Computed values

## Nb2VW [P4/mmm], Mn at the vanadium position, 1 out of 8
DFT (r2SCAN) results
remark: not the ground state; doubtful
density of states N(E) averaged over approximately EF ± 0.4 eV: 1.121 states/eV per atom

## Pd8Ga2Ge(001) slab [Immm], film thickness 11.4 Å
DFT (r2SCAN) results
density of states N(E) averaged over approximately EF ± 0.2 eV: 0.400 states/eV per atom

## InGa3N2As2(11-20) slab [R3m], film thickness 7.2 Å
DFT (LDA) results
electron affinity (EA): 4.58 eV

## NbAu2 [I4/mmm], neutral Nb on the Au site, supercell size: 27 atoms, chemical potential limit: Nb-rich
revTPSS results
remark: doubtful: it includes the strain energy of another functional's geometry
formation enthalpy: -0.10 eV

## Rb2MnHgCl6 [Fm-3m]
HISS results
remark: not the ground state
magnetic moment: 0.50 μB/atom

## In10Sn4Bi [I4/m], Ag substituting for In (8-fold site), 1 in 20
DFT (r2SCAN) results
cell length a: 11.41 Å
c-axis length: 7.120 Å
average distance from the dopant site to its 8 nearest neighbors: 3.238 Å
change in average atomic volume: -0.018 %

## Hf2TaS5Te [P3m1], Ga at the Hf position (6-fold site), 1 out of 8
rVV10 results
density of states N(E) averaged over approximately EF ± 0.4 eV: 0.388 states/eV per atom

## ZrTaW2C4(001) slab [P2_1/m], film thickness 9.0 Å
DFT (r2SCAN) results
workfunction: 3.27 eV

## Y2Pd3RhGe4 [P-4m2], neutral vacant Pd site (5-fold site), 40-atom host supercell, chemical potentials taken from the elemental phases
DFT (r2SCAN) results
formation enthalpy: 1.46 eV

## Zr2NbBi(110) slab [P4/mmm], film thickness 10.4 Å
AM05 results
workfunction: 3.73 eV

## Ti2PtNiSi2 [R3m], Ta at the Ti position (10-fold site), 1 out of 8
PET-MAD-S 1.6+D3(BJ) (machine-learned potential) results
substitution energy: 0.90 eV

## SrGe2 [Pnma]
r2SCANh results
calculated largest Eg near the Fermi energy: 0.816 eV
calculated electronic gap between occupied and empty levels: 0.816 eV

## InAl5As5Sb [Cm], neutral Sb-on-As antisite (site 5 of 5), 36-atom cell
TASK results
calculated largest Eg near the Fermi energy: 2.053 eV
calculated electronic gap between occupied and empty levels: 2.053 eV

## hexagonal La2O2S [P-3m1], As at the S position, 25% As-doped, under +3% (0001) epitaxial strain
MS2 results
total spin moment per cell: 1 Bohr magnetons
highest spin magnetic moment among all atomic sites: 0.324 Bohr magnetons

## SnBi4S7 [Cm]
DFT (r2SCAN) results
remark: doubtful: it includes the strain energy of another functional's geometry
formation enthalpy: -0.41 eV/atom

## MgCdHf2Bi2 [Cmcm]
DFT (PBEsol) results
formation enthalpy: -0.19 eV/atom

## Ti2Fe2CoIrIn2 [P-4m2]
DFT (PBEsol) results
density of states N(E) averaged over approximately EF ± 0.4 eV: 0.478 states/eV per atom
ΔE_mix vs. F-43m TiFeIrIn and F-43m TiFeCoIn: 2.646 meV per atom

## Sc13Cu11B2O26 [P1], near pair
DFT (r2SCAN) results
remark: doubtful: the cells may differ in a second way, such as a distortion that only some of them made, so their differences needn't come from the stated change
pair binding energy (negative = bound): -4.333 eV

## RhPt2Zn(100) slab [I4/mmm], film thickness 7.7 Å
DFT (r2SCAN) results
γ_surf: 2.00 J m⁻²

## AlGaGe2Se2 [P2/m]
PBEsol+D3(BJ) results
remark: doubtful: it includes the strain energy of another functional's geometry
ΔE_mix vs. R-3m GaGeSe and R-3m AlGeSe: -2.908 meV per atom

## Ba4SbBiO(100) slab [I4mm], film thickness 5.2 Å
DFT (r2SCAN) results
electron affinity (EA): 1.34 eV

## HfTa2NbC4 [Pmm2], neutral vacant Hf site, 32 atoms/cell
SOGGA results
density of states N(E) averaged over approximately EF ± 0.4 eV: 0.282 states/eV per atom

## Cu3Nb2O8 [P-1], vanadium at the Nb position, 1 out of 4
hybrid DFT (HSE06) results
remark: not the ground state; doubtful: it includes the strain energy of another functional's geometry
substitution energy: 1.72 eV

## Al6AsSb5 [Cm], P at the Sb position (site 4 of 5), 1 out of 30
DFT (r2SCAN) results
substitution energy: -0.69 eV